DFT results

[HSE12s] ZnAlGaO4 (space group Imma): calculated band gap = 5.54 eV
[optB88-vdW] aluminum hydride (space group Immm): formation energy = -0.13 eV/atom; vs observed: AlH3 (R-3c): formation enthalpy -11 kJ/mol
[r2SCAN+rVV10] ZnPbO3 (space group R32): volume = 12.2 Å³/atom
[DFT (r2SCAN)] Mn2RuAl3 (space group P4/mmm): net magnetic moment = 1.03 μB/atom